Computed values

Q: What does r²SCAN give for Nb3VO8 [C222]?
A: The average DOS within approximately ±0.4 eV of the Fermi level is 0.252 states/eV per atom, the degree of spin polarisation around E$_{F}$ is -30.26 % and the maximum site-projected spin moment is 1.445 Bohr magnetons.

Task: estimate the r²SCAN result for TaNbO4 [Pmmm] (+1% uniaxial strain along [010]).
Answer: average DOS within approximately ±0.4 eV of the Fermi level 0.376 states/eV per atom, strain-induced change in total energy 1.650 meV atom⁻¹ and uniaxial tensile stress (negative in compression) 4.916 GPa

Task: estimate the PW91 result for ScTaPb2 [Amm2].
Answer: average DOS within approximately ±0.4 eV of the Fermi level 0.740 states/eV per atom

Q: What does r²SCAN give for NaPb$_{5}$ [P-42$_{1}$m] (in the unit cell of NaSn$_{5}$)?
A: The average DOS within approximately ±0.4 eV of the Fermi level is 0.450 states/eV per atom.

Q: What does GGA-PBEsol give for Co$_{3}$NiSi$_{8}$ [Pm-3m] (+2% [110] uniaxial strain)?
A: The average DOS within approximately ±0.4 eV of the Fermi level is 0.295 states/eV per atom, the strain-induced change in total energy is 3.099 meV atom⁻¹ and the uniaxial tensile stress (negative in compression) is 4.189 GPa.

Task: estimate the rVV10 result for ReTiMo$_{2}$Te$_{8}$ [Pmm2] (+2.25% shear, axes [100] and [010]).
Answer: average DOS within approximately ±0.4 eV of the Fermi level 0.603 states/eV per atom, strain-induced change in total energy 0.882 meV atom⁻¹ and shearing stress (τ) 0.350 GPa

Q: What does GGA-PBE give for NbRu$_{2}$IrO$_{8}$ [Imm2] (under 2.5 GPa pressure)?
A: The average DOS within approximately ±0.4 eV of the Fermi level is 0.489 states/eV per atom.

Q: What does r²SCAN+rVV10 give for TaSn$_{3}$S$_{7}$Se [P3m1]?
A: The average DOS within approximately ±0.4 eV of the Fermi level is 0.184 states/eV per atom.

Q: What does r²SCAN give for Ti3TaCo12 [R-3m] (+2.4% biaxial strain in the (0001) plane)?
A: The average DOS within approximately ±0.4 eV of the Fermi level is 1.030 states/eV per atom.

Task: estimate the LDA result for Co$_{2}$OS [R-3m] (spin-paired calculation) (remark: doubtful).
Answer: average DOS within approximately ±0.4 eV of the Fermi level 1.274 states/eV per atom

Task: estimate the r²SCAN result for ordered W$_{0.5}$Mo$_{0.5}$N [Pnnm] (remark: doubtful: the cells may differ in a second way, such as a distortion that only some of them made, so their differences needn't come from the stated change).
Answer: average DOS within approximately ±0.4 eV of the Fermi level 0.437 states/eV per atom and relative energy vs. Cm ordering 24.06 meV atom⁻¹

Task: estimate the GGA-PBE result for Ti$_{4}$Ni$_{3}$P$_{8}$ [P-4m2] (-2.4% (001) biaxial strain, out-of-plane dimension fixed).
Answer: average DOS within approximately ±0.4 eV of the Fermi level 0.444 states/eV per atom, strain-induced change in total energy 19.91 meV atom⁻¹ and average in-plane stress (tensile positive) -9.367 GPa

Q: What does rSCAN give for RePtS$_{2}$Te$_{2}$ [Imm2] (+2% isotropic strain within the (100) plane)?
A: The average DOS within approximately ±0.4 eV of the Fermi level is 0.434 states/eV per atom.

Task: estimate the GGA-PBEsol result for CdCoO2 [P-4m2] (-0.5% uniaxial strain along [110]) (remark: doubtful).
Answer: average DOS within approximately ±0.4 eV of the Fermi level 0.499 states/eV per atom

Q: What does LDA give for ordered TaW$_{0.5}$Mo$_{0.5}$Se$_{4}$ [P3m1] (+1.5% [11-20] uniaxial strain)?
A: The average DOS within approximately ±0.4 eV of the Fermi level is 0.358 states/eV per atom.

Task: estimate the r²SCAN+rVV10 result for ordered Sn$_{0.75}$Si$_{0.75}$Ge$_{0.5}$C [P3m1] (+1% [1-100] uniaxial strain).
Answer: average DOS within approximately ±0.4 eV of the Fermi level 0.136 states/eV per atom